DFT results

| compound | space group | system | method | remark | ⟨v_F⟩ [10⁵ m/s] |
|---|---|---|---|---|---|
| hcp Zn | P6_3/mmc | +2% [0001] uniaxial strain | TPSS | doubtful | 14.57 |